{"formula": "SnPbSi3Ge5", "sg": "Cm", "xc": "WC", "remark": "doubtful: it includes the strain energy of another functional's geometry", "energy of mixing from Sn2Si3Ge5 and Pb2Si3Ge5 in the Cm structure [meV/atom]": 1.494}